Computed values

Compound  Space group  Theory  c13 [GPa]  c33 [GPa]  c44 [GPa]  Poisson's ratio (Voigt–Reuss–Hill average)  vL (polycrystal) [km s⁻¹]  Transverse acoustic velocity vT in polycrystalline form [km s⁻¹]
SrMgOTe  P6₃mc, hexagonal  hybrid DFT (HSE06)  30.08  72.56  26.65  0.279  4.314  2.390
Pb₂H₂O₂ClBr  P3m1, trigonal  DFT (PBEsol)  30.53  70.19  11.41  0.368  3.082  1.408